First-principles data

Crystal & Space group & Case & Theory & Remark & Result \\
\hline
La2Ni2In & P4/mbm & +4.5% shear strain between [110] and [001] & DFT (LDA) & - & density of states within about 0.2 eV of the Fermi level 0.697 states/eV per atom \\
Ag7Li & No. 225 & - & DFT (LDA) & - & density of states within about 0.2 eV of the Fermi level 0.276 states/eV per atom; shear modulus (Hill average) 39.84 GPa; Young's modulus (Hill average) 107.6 GPa; elastic constant C11 147.4 GPa; elastic constant C12 106.3 GPa; elastic constant C44 61.88 GPa \\
TiHfSi4 & No. 38 & biaxial ε∥ = -1.5%, (001) plane & PW91 & - & density of states within about 0.2 eV of the Fermi level 0.232 states/eV per atom; energy relative to the unstrained cell 6.497 meV/atom; mean in-plane stress, positive in tension -4.601 GPa \\
Zr2SiGe & Pmn21 & - & DFT-PBEsol & - & density of states within about 0.2 eV of the Fermi level 0.237 states/eV per atom \\
NaInO & No. 123 & biaxial ε∥ = -0.5%, (001) plane & DFT-PBE & - & density of states within about 0.2 eV of the Fermi level 0.216 states/eV per atom; energy relative to the unstrained cell 0.231 meV/atom; mean in-plane stress, positive in tension -0.407 GPa \\
AlTi2N & No. 194 & biaxial ε∥ = +0.5%, (10-10) plane & DFT-r2SCAN & - & density of states within about 0.2 eV of the Fermi level 0.453 states/eV per atom \\
Li2NF & No. 187 & under 10 GPa pressure & r²SCAN+D3(BJ) & - & density of states within about 0.2 eV of the Fermi level 0.095 states/eV per atom \\
Pd4SiGe3 & No. 107 & -1.6% [100] uniaxial strain & DFT-PBE & - & density of states within about 0.2 eV of the Fermi level 0.269 states/eV per atom; energy relative to the unstrained cell 2.400 meV/atom; uniaxial stress, positive in tension -3.063 GPa \\
ZrNbN2 & P-6m2 & +3.6% uniaxial strain along [11-20], other dimensions held & DFT (LDA) & - & density of states within about 0.2 eV of the Fermi level 0.440 states/eV per atom; mean Fermi velocity 4.047 10⁵ m/s \\
FeScLa2O6 & No. 123 & - & TPSS & - & density of states within about 0.2 eV of the Fermi level 0.417 states/eV per atom; spin polarisation near the Fermi level -79.44 % \\
In4NAs3 & No. 160 & - & DFT (LDA) & - & density of states within about 0.2 eV of the Fermi level 0.103 states/eV per atom \\
BiGaZr2 & No. 38 & +4.5% shear, axes [001] and [010] & DFT-PBE & - & density of states within about 0.2 eV of the Fermi level 0.360 states/eV per atom; mean Fermi velocity 3.564 10⁵ m/s \\
CuSr2SbO6 & No. 225 & - & DFT-r2SCAN & - & density of states within about 0.2 eV of the Fermi level 0.309 states/eV per atom; largest spin moment on one atom 0.000 μB \\
WMoO2S2 & P-6m2 & +2% biaxial strain in the (0001) plane & DFT (LDA) & - & density of states within about 0.2 eV of the Fermi level 0.136 states/eV per atom \\
TiHfCs2Br6 & No. 164 & - & WC & - & density of states within about 0.2 eV of the Fermi level 0.326 states/eV per atom; spin polarisation near the Fermi level -20.08 %; largest spin moment on one atom 1.225 μB \\
Cu2Mg & No. 191 & constrained to the LaCu2 lattice & PBE+D3(BJ) & - & density of states within about 0.2 eV of the Fermi level 0.370 states/eV per atom; mean Fermi velocity 9.621 10⁵ m/s \\
NiTiGe2Si2 & No. 5 & under 10 GPa pressure & DFT-PBEsol & - & density of states within about 0.2 eV of the Fermi level 0.558 states/eV per atom \\
NaGa2 & I4/mmm & - & WC & - & density of states within about 0.2 eV of the Fermi level 0.279 states/eV per atom; mean Fermi velocity 9.683 10⁵ m/s \\
MoTiS4 & No. 187 & - & optB88-vdW & doubtful & density of states within about 0.2 eV of the Fermi level 0.178 states/eV per atom \\
ReMoS4 & No. 187 & - & DFT-r2SCAN & - & density of states within about 0.2 eV of the Fermi level 0.562 states/eV per atom \\
MnFe4Pt2Co3 & Pm & - & DFT-PBE & - & density of states within about 0.2 eV of the Fermi level 0.601 states/eV per atom; spin polarisation near the Fermi level -34.93 %; largest spin moment on one atom 3.373 μB \\
SnTaS2Se2 & P3m1 & - & TPSS & - & density of states within about 0.2 eV of the Fermi level 0.460 states/eV per atom \\
Nb2CSn MAX phase & - & - & WC & - & density of states within about 0.2 eV of the Fermi level 0.449 states/eV per atom \\
D022 Ni3V & - & - & DFT-r2SCAN & - & density of states within about 0.2 eV of the Fermi level 0.613 states/eV per atom; mean Fermi velocity 2.912 10⁵ m/s \\